Simulation summary

compound, system, method, remark, band position (harmonic approximation) [cm⁻¹], anharmonic frequency (Morse estimate) [cm⁻¹], harmonic band position after H → D exchange [cm⁻¹]
(101)-oriented alpha-cristobalite SiO2 with 4.9 Q3 Si-OH surface sites per nm², "band of the O-H stretch of OH bonded to Hf (the 2nd highest in wavenumber of 3 such; one mode per cell) at the reacting site after the step O-Hf(C5H5)(OH)2* + H2O → O-Hf(OH)3* + CpH (earlier: HfCp(NMe2)3 binds at O-H and loses NMe2 as HNMe2, then H2O replaces the grafted group's NMe2 with OH, releasing HNMe2 (twice)), 1.6 nm² cell", r2SCAN+rVV10, such values missed their lab check in r2SCAN+rVV10; the product may have lower forms, 3868, 3683, 2817